Calculated properties

Task: estimate the r2SCAN+rVV10 result for a surface Si atom (bonded to 4 Ni and Si, and to N of the adsorbate; 0.2 Å above the adsorbate-free surface's top heavy atom) beside intact adsorbed HfCp(NMe2)3 on pristine NiSi(010) in the Pnma setting with b as the smallest lattice parameter (coverage 0.44 per nm²) (remark: the thin slab distorts; the surface is metastable, as it has a lower form).
Answer: shortest Si-Ni bond distance 2.34 Å, maximum bond distance r_max(Si–Ni) 2.48 Å, d_Si-Si 2.51 Å and silicon–nitrogen bond distance to the adsorbate 1.92 Å